{"compound": "bixbyite In2O3", "space_group": "Ia-3", "system": "Mo on In's site next to interstitial F, charge +1, spin 1/2, on the In site with 6 O at a mean 2.19 Å, about C1 symmetry, nucleus: In with 6 O at 2.12 to 2.25 Å, 3.37 Å from the atom with the most spin", "method": "r2SCAN on HSE06 geometries", "remark": "the isotropic part lacks core polarization", "isotropic ¹¹⁵In hyperfine coupling a [MHz]": 127, "axial ¹¹⁵In hyperfine coupling b (A∥ = a + 2b) [MHz]": 2.35}